Calculated properties

pyrite iron diselenide, (001) slab, 8.6 Å film by DFT-PBEsol (remark: doubtful) => average nearest-neighbour interatomic distance 2.284 Å, extent of the slab's atomic coordinates along the surface normal 7.056 Å, smallest interatomic separation 2.244 Å
HfZrNbN3 (space group Imm2, no. 44), (010) slab, 9.0 Å film by DFT-PBE => average nearest-neighbour interatomic distance 2.201 Å, extent of the slab's atomic coordinates along the surface normal 7.074 Å, smallest interatomic separation 2.130 Å